Simulation summary

B3LYP predicts that cubic ordered Al$_{0.75}$Ga$_{0.25}$Sb (space group P$\bar{4}$3m, cubic) has a computed band gap E$_{g}$ of 1.51 eV.
PBE0@PBE predicts that orthorhombic MgSn$_{3}$O$_{4}$ (space group Amm2, orthorhombic) (under biaxial strain of +1.6% in the (001) plane) has a computed band gap E$_{g}$ of 2.28 eV.